Computed values

formula	space group	system	functional	result
MgYAg	P31m	Cu substituting for Ag (9-fold site), 1 in 9	PBEsol	density of states within about 0.4 eV of the Fermi level 0.851 states/eV per atom
monoclinic RhCoPt2	C2/m	-	PBEsol	net magnetic moment 0.7 μB per atom